First-principles data

[transition-state theory on r2SCAN+rVV10] hydrogenated amorphous silicon carbonitride (SiCN:H) with 39% H (modelled as Si36N22C28H54), reaction Si-H + H2O → Si-OH + H2 of one molecule with one Si-H bond, at one 1.48 Å bond picked for a low product, with the attacked Si bonded to 2 H, 1 N and 1 C, and the leaving H to 1 Si (remark: not checked against measurements; the glass is a bond-switching model; may be several orders of magnitude too high; no tunnelling or back reaction): log10 of the first-order rate constant in s⁻¹ at 25 °C for a molecule adjacent to the bond = -14.9, log₁₀ k_eff (effective rate per bond in s⁻¹, equilibrium with 1 bar gas, 25 °C) = -15.1
[TASK] a Ga vacancy with added H near the interface of amorphous SiO2 on amorphous InGaZnO4 (model 2), 2.4 Å into the amorphous InGaZnO4 from interface 1 (remark: one site in one model; a metastable level in HSE06; the glass itself may hold the carrier; includes a wider rearrangement of the stack; its depth differs with its charge; the same calculation in HSE06 missed its lab check): E_t − E_v (-1/-2), a-InGaZnO4 = 0.57 eV
[B2GP-PLYP-D3(BJ)//ωB97X-D3(BJ)] the gas-phase dissociative ionization e⁻ + GaMe2(SMe) → GaMe2 + SMe⁺ + 2 e⁻ (remark: not checked against measurements): 0 K thermochemical threshold energy = 12.72 eV
[r²SCAN] amorphous In-Ga oxide (In:Ga = 2:1), O atom (bonded to 4 In; 3.70 Å from the defect) at an O vacancy (charge +2; the missing O was bonded to 3 In and 1 Ga; nearest metals Ga at 2.1 Å, In at 2.4 Å, In at 2.6 Å, Ga at 3.2 Å and In at 3.3 Å) (remark: such values missed their lab check; a learned potential made the glass): ¹⁷O C_Q = 2.92 MHz, asymmetry η_Q of the quadrupole coupling tensor = 0.35
[HSE06//r2SCAN+rVV10] InGaZnO4 (amorphous, initially bare) after HF adsorption to a surface coverage of 6.0 per square nanometer, lateral cell area of 1.16 nm² (remark: a rebuilt layer, which a real surface needn't reach; one patch of a glass that a learned potential made): E_VBM − E_vac for the upper half of the slab = -7.53 eV, local LUMO energy in the slab's upper half (vacuum level as zero) = -4.08 eV
[HSE06+rVV10 on r2SCAN+rVV10 geometries] one Ag atom on free-standing monolayer 1H-MoS2 with two neighbouring empty S columns (remark: the same calculation in r2SCAN+rVV10 missed its lab check): energy at the top of the pass-through barrier, relative to the atom far from the sheet = -0.25 eV, E_TS for penetration vs. adatom on the pristine sheet = 0.47 eV
[HSE06+D3(BJ)//r2SCAN+rVV10] cluster of 6 Ru atoms on a single layer of 1T-PtSe2, adsorption only, no surface reaction (remark: the same calculation in r2SCAN+rVV10 missed its lab check; rests on an intact structure that is metastable against reacting with the surface; the program warned about an electronic state; the flat form isn't level): energy of the heaped or upright form less the flat-lying form = -1.27 eV
[r2SCAN+rVV10] AlN(10-10), outermost Al atoms each bonded to one OH, outermost N atoms each bonded to one H, reaction O-H* + Hf(NMe2)4 → O-Hf(NMe2)3* + HNMe2 (first ligand exchange), 0.93 nm² slab cell: product-state bond length of the newly formed Hf–O bond = 1.93 Å